When the magnesium–zinc complex (Mg$_\text{Al}$–Zn$_\text{Al}$) in α-Al$_{2}$O$_{3}$ (charge +1, spin 3/2, about C1 symmetry, nucleus: Al with 6 O at 1.83 to 1.99 Å, 6.6 Å from the atom with the most spin) is calculated with HSE (remark: the isotropic part lacks core polarization), the principal ²⁷Al hyperfine value (smallest in size) is -7.31 MHz, the principal ²⁷Al hyperfine value (middle in size) is -8.33 MHz and the principal ²⁷Al hyperfine value (largest in size) is -8.60 MHz.
We ran HSE on the magnesium–vacancy complex (Mg$_\text{Al}$–V$_\text{Al}$) in 2H-AlN (charge 0, spin 1, about Cs symmetry, nucleus: Al with 4 N at 1.87 to 1.88 Å, 3.81 Å from the atom with the most spin, mean of 2 alike) (remark: the ground state is unsure; may be spin-contaminated; the isotropic part lacks core polarization) and found that its principal ²⁷Al hyperfine value (smallest in size) is -12.8 MHz, its principal ²⁷Al hyperfine value (middle in size) is -14.4 MHz and its principal ²⁷Al hyperfine value (largest in size) is -15.2 MHz.